Task: estimate the vdW-DF-cx+U result for BiAgMg (P63mc).
Answer: average volume per atom 24 Å^3/atom

Q: What does GGA-PBEsol give for EuLiSF (P4/nmm)?
A: The average volume per atom is 16 Å^3/atom.

Q: What does SCAN give for NiCoZrSi2 (I-4m2)?
A: The net magnetization is 0.3 Bohr magnetons per atom.

Q: What does HSE give for Y3Sc3RhSi2 (P-62m)?
A: The DOS near E_F (about ±0.2 eV) is 0.789 states/eV per atom.

Task: estimate the GGA-PBEsol result for ordered Ir2Ge0.5Si0.5 (P4/mmm).
Answer: incompressibility 262 GPa

Task: estimate the HISS result for AlRhCa (P-62m).
Answer: DOS near E_F (about ±0.2 eV) 0.341 states/eV per atom

Q: What does r²SCAN give for ZnRuYSi2 (I-4m2)?
A: The phonon-limited in-plane resistivity ρ_ab at 300 K is 59.95 μΩ·cm, the c-axis electron-phonon resistivity at 300 K is 46.28 μΩ·cm, the electron-phonon coupling parameter is 0.721 and the average distance an electron travels between collisions at 300 K is 2.905 nm.

Q: What does vdW-DF2 give for Ba2C (P4/nmm)?
A: The average volume per atom is 50 Å^3/atom.

Q: What does r²SCAN give for ZnRbK3As2 (R3m)?
A: The formation energy from the elements is -0.6 eV/atom.

Q: What does GGA-PBEsol give for GaZr (P4/mmm)?
A: The basal-plane ρλ is 7.699 10⁻¹⁶ Ω m² and the ρλ product along [001] is 14.56 10⁻¹⁶ Ω m².

Task: estimate the HSE result for Zr3AgZn2 (P4/mmm).
Answer: average volume per atom 19 Å^3/atom

Q: What does GGA-PBEsol give for BiInO2S (P4mm)?
A: The frequency of the lowest Γ-point optical mode (negative values denote imaginary frequencies) is 80.32 1/cm, the relative permittivity ε_r (electronic contribution, averaged over directions) is 7.118, the long-wavelength refractive index n_∞ averaged over polarisation directions is 2.668 and the n_e − n_o is -0.256.

Q: What does WC give for Cd3MnO4 (Pmmm) (remark: not the ground state)?
A: The DOS near E_F (about ±0.2 eV) is 0.150 states/eV per atom, the spin polarisation near the Fermi level is 85.11 % and the largest on-site spin moment is 4.336 μ_B.

Q: What does GGA-PBEsol give for PbPtCd2Sr (I4mm)?
A: The average volume per atom is 25 Å^3/atom.

Task: estimate the r2SCAN+D3(BJ) result for Ga3Al3TeSe2S3 (P31m) (+2% biaxial strain in the (0001) plane).
Answer: average volume per atom 25 Å^3/atom

Q: What does GGA-PBEsol give for MgLaAgIn (F-43m)?
A: The average volume per atom is 24 Å^3/atom.